formula  symmetry  functional  mean distance from Zr to its 2 nearest neighbours [Å]  mean distance from Hf to its 2 nearest neighbours [Å]
Al<sub>2</sub>Zr<sub>3</sub>Hf<sub>3</sub>C<sub>2</sub>  #8  r²SCAN  2.321  2.269